Crystal & Symmetry & Functional & Result \\
\hline
Ca2Ni3IrSi4 & P-4m2 & DFT-r2SCAN & N(E$_{F}$) with SOC 0.36 per eV per atom; cohesive energy with SOC 5.02 eV atom⁻¹ \\
hexagonal TiCuZn & P-6m2, hexagonal & DFT-r2SCAN & single-crystal elastic constant C11 259 GPa; single-crystal elastic constant C12 85.3 GPa; single-crystal elastic constant C13 77.8 GPa; single-crystal elastic constant C33 179 GPa; single-crystal elastic constant C44 20.8 GPa \\
CaHoCuSe2S & Cmcm & DFT-r2SCAN & electron m* (∥ a) 0.36 mₑ; conduction-band effective mass along b 0.94 mₑ; electron m* (∥ c) 1.0 mₑ \\
tetragonal PuSn$_{2}$Sb & P4/mmm, tetragonal & r2SCAN+rVV10 & n(Sn 5p) per atom summed over filled states 2.3; band center ε_5p − E$_{F}$ of occupied Sn states -3.12 eV; n(Sb 5s) per atom summed over filled states 1.5; band center ε_5s − E$_{F}$ of occupied Sb states -9.36 eV; n(Sb 5p) per atom summed over filled states 3.1; band center ε_5p − E$_{F}$ of occupied Sb states -3.13 eV \\
monoclinic LiNb$_{10}$O$_{18}$ & P2$_{1}$/c, monoclinic & DFT-r2SCAN & Li-site V$_{zz}$ -0.07 ×10²¹ V/m²; asymmetry parameter of the electric field gradient at Li 0.87; absolute value of the nuclear quadrupole coupling constant of lithium 0.072 MHz; highest Li NQR frequency 0.041 MHz \\
orthorhombic SrYCu$_{10}$ & Pmmm, orthorhombic & DFT-r2SCAN & nearest-neighbour Cu–Cu distance 2.45 Å; d$_{NN}$(Y–Cu) 2.88 Å; d$_{NN}$(Sr–Cu) 2.99 Å \\
orthorhombic FePSe & Pmn2$_{1}$, orthorhombic & DFT-r2SCAN & mean Bader effective charge Q$_{B}$ of Fe 0.55 e; mean Bader effective charge Q$_{B}$ of P -0.16 e; mean Bader effective charge Q$_{B}$ of Se -0.39 e \\
BaAsS2 & C2 & r2SCAN+rVV10 & electron effective mass m* 0.45 mₑ \\